* CsMnHfS3 in Cmcm: r2SCAN magnetization M 0.67 Bohr magnetons per atom